formula; case; theory; remark; result
monoclinic HfO2(-111), hydroxylated (2.3 nm⁻² terminal OH, 2.3 nm⁻² bridging OH, 2.3 nm⁻² H2O); etch step *Hf + *OH + HCl(g) → *Hf-Cl + H2O(g) (HCl turning OH into H2O), cell area 1.31 nm²; HSE06-D3(BJ)//r2SCAN+rVV10; "not checked against measurements; no saddle was found"; overall barrier (largest rise from any state to a later one, desorption included) 1.06 eV
outward diffusion of B at the Si-terminated C54-TiSi2(111) surface; axes a < b < c, 1.5 B atoms/nm², from its most stable site up to 2.15 Å deep to that on the surface; r2SCAN+rVV10 on rescaled rev-vdW-DF2 geometries; "not checked against measurements; the clean surface is partly reconstructed"; overall barrier (without zero-point energy) 0.83 eV
Re(0001) with 3.8×10¹⁴ cm⁻² F adsorbed on the terrace; etch step *ReF3 + *F → ReF4(g) (the Re is an adatom, and takes F from the terrace), cell area 1.05 nm²; rev-vdW-DF2//r2SCAN+rVV10; "not checked against measurements; a structure isn't fully relaxed; the open-shell product is less sure; the path was followed in a higher electronic state"; overall barrier (largest rise from any state to a later one, desorption included) 4.05 eV
a-InGaZnO4 with 6.9 OH/nm²; etch step *Zn + *OH + HBr(g) → *Zn-Br + H2O(g) (HBr turning OH into H2O, with its Br going to Zn), cell area 1.16 nm²; HSE06-D3(BJ)//r2SCAN+rVV10; "not checked against measurements; no saddle was found; one patch of a glass that a learned potential made; the surface is metastable, as it has a lower form"; overall barrier (largest rise from any state to a later one, desorption included) 0.15 eV
boron diffusion from below toward the Ta(110) surface; 1.6 at./nm² of B, subsurface-to-surface migration between the most stable sites, starting depth up to 2.15 Å; RPBE on rescaled rev-vdW-DF2 geometries; not checked against measurements; overall barrier (without zero-point energy) 1.03 eV
inward migration of H at the IrSi(011) surface with Si termination; axes b < a < c, 1.3 H atoms/nm², from its most stable site up to 2.15 Å deep to that 2.15 to 4.3 Å deep; BEEF-vdW on rescaled rev-vdW-DF2 geometries; "not checked against measurements; a whole plane shifted sideways, so it may depend on the slab's size"; overall barrier (without zero-point energy) 0.34 eV
H diffusion into the Al/Sc-terminated Al3Sc(111) surface; 10.3 at./nm² of adsorbed H (9 per simulation cell), weakest-bound atom migrating from the shallower (≤ 2.15 Å) to the deeper (2.15–4.3 Å) subsurface region, most stable site in each, others as surface spectators; RPBE on rescaled rev-vdW-DF2 geometries; not checked against measurements; overall barrier (without zero-point energy) 0.57 eV
Al(111) with 8.2×10¹⁴ cm⁻² F adsorbed on the terrace; etch step *AlF + *F → AlF2(g) (the Al is an adatom, and takes F from the terrace), cell area 1.10 nm²; RPBE//r2SCAN+rVV10; "not checked against measurements; other bonds change too; the open-shell product is less sure"; overall barrier (largest rise from any state to a later one, desorption included) 2.16 eV